{"compound": "Y2Mg7S10", "space_group": "P-1", "method": "HSE06", "formation energy [eV per atom]": -1.8}
{"compound": "MgCO3", "space_group": "R32", "method": "optB86b-vdW", "formation energy [eV per atom]": -2.1, "expt.": "MgCO3 (magnesite, R-3c): formation enthalpy = -1095.8 kJ/mol, or -2.2714 eV/atom (298.15 K)"}